## InGa5P6 [Pmm2], neutral P-on-Ga antisite (site 3 of 3), 24-atom cell
r2SCAN+D3(BJ) results
remark: doubtful
total spin moment ms of the cell: 0.157 μB
maximum local spin moment: 0.020 μB

## V₂O₅ [Cc, monoclinic], neutral Hᵢ defect, periodic cell with 28 atoms
optB86b-vdW+U results
total spin moment ms of the cell: 1 μB
maximum local spin moment: 0.796 μB

## Ba₅B₄O₁₀F₂ [C2/c, monoclinic], Si(B) defect (site 2 of 2), 1 of 8 replaced
v2-sregTM results
total spin moment ms of the cell: 1.04 μB
maximum local spin moment: 0.180 μB

## alpha-Mn₂O₃ [Ia3̄, cubic], neutral Hᵢ defect, periodic cell with 40 atoms
PBEsol results
total spin moment ms of the cell: 63 μB
maximum local spin moment: 3.437 μB